DFT results

Compound  Space group  Case  Functional  Remark  Result
NbWS2Se2  P-6m2  V substituting for Nb, 1 in 4  PBE+D3(BJ)  -  D(E) averaged from about 0.4 eV below to about 0.4 eV above E$_F$ 0.360 states/eV per atom; electron spin polarization in an energy window around E$_F$ -4.32 %; net spin magnetisation per cell 2.07 μB; largest single-site spin moment (m$_{max}$) 0.886 μB
Fe$_3$Pt$_4$Ni$_5$ intermetallic  Pmmm, orthorhombic  point defect $\mathrm{Zn_{Pt}}$ (site 1 of 2), 12.5% Zn  DFT (r2SCAN)  -  D(E) averaged from about 0.4 eV below to about 0.4 eV above E$_F$ 0.622 states/eV per atom; electron spin polarization in an energy window around E$_F$ -58.01 %; net spin magnetisation per cell 29.68 μB; largest single-site spin moment (m$_{max}$) 3.356 μB
TaNbW$_2$S$_8$ (tantalum niobium tungsten sulfide)  P1, triclinic  -  PBE+D3(BJ)  doubtful  D(E) averaged from about 0.4 eV below to about 0.4 eV above E$_F$ 0.408 states/eV per atom
ordered InTe$_{0.5}$Se$_{0.5}$  P4/mmm, tetragonal  neutral point defect $\mathrm{Se_{i}}$, 32-atom cell  DFT-PBE  -  D(E) averaged from about 0.4 eV below to about 0.4 eV above E$_F$ 0.404 states/eV per atom